{"compound": "C6H4AgN5", "space_group": "P-1", "system": "electrons", "method": "HSE06 + spin-orbit coupling", "remark": "The electrons are so heavy that they may hop rather than move in bands, which the calculation assumes", "Seebeck coefficient at 900 K and a carrier concentration of 1e+18 cm⁻³ [uV/K]": -768, "Seebeck coefficient at 900 K and a carrier concentration of 1e+19 cm⁻³ [uV/K]": -570, "Seebeck coefficient at 900 K and a carrier concentration of 1e+20 cm⁻³ [uV/K]": -371, "Seebeck coefficient at 900 K and a carrier concentration of 1e+21 cm⁻³ [uV/K]": -168}